Computed values

We ran DSH on GeBiO₂I (I4mm) and found that its onset of strong absorption (10 per μm) is 3.923 eV, its reflectance at 589 nm is 19.95 %, its refractive index at 589 nm is 2.615, its extinction coefficient at 589 nm is 0.000, its refractive index at 193 nm is 2.278 and its extinction coefficient at 193 nm is 2.367.